Crystal  System  Method  Remark  Distance from the attacked Si to the leaving H [Å]  Distance from the attacked Si to the molecule's N [Å]  Distance from the molecule's N to the transferred H [Å]  Distance from the leaving H to the transferred H [Å]
silicon (amorphous, hydrogenated, 10 at.% H, cell formula H₁₂Si₁₀₈)  reaction Si-H + NH3 → Si-NH2 + H2 of one molecule with one Si-H bond, at one 1.5 Å bond picked for a low transition state, with the attacked Si bonded to H at 1.50, Si at 2.35, Si at 2.36 and Si at 2.38 Å, and the leaving H to 1 Si, at the transition state  r²SCAN+rVV10  a learned potential made the glass; other bonds change too; the highest of 2 saddles  2.64  1.90  1.04  1.60